According to r2SCAN+rVV10, CuS2 (copper disulfide) (P-42_1m, No. 113) has an E_exfol of 25.2 meV/Å² and an exfoliation energy without dispersion correction of 8.4 meV/Å².